Simulation summary

PtSnI$_{6}$ in R$\bar{3}$, #148 was studied in HSE, where its computed least direct gap equals 0.99 eV.